Simulation summary

| formula | symmetry | case | theory | remark | result |
|---|---|---|---|---|---|
| Cd5STe4 | Cm | neutral Cu interstitial, 30-atom cell | DFT (LDA) | doubtful | net spin magnetization integrated over the cell 0.001 Bohr magnetons; largest on-site spin moment 0.000 Bohr magnetons |
| Pd6NiAl2 | Fmmm | (010) surface, 10.3 Å film | DFT-PBEsol | - | work function Φ 4.92 eV |
| FeIr2Rh | I4/mmm | - | PET-OMat-S (machine-learned potential) | - | volume 13.5 Å³/atom |
| PbO₂ | Pnma, no. 62 | aluminum-on-lead substitution, 1 in 8 | DFT (LDA) | doubtful: it includes the strain energy of another functional's geometry | substitution energy E_sub -2.43 eV |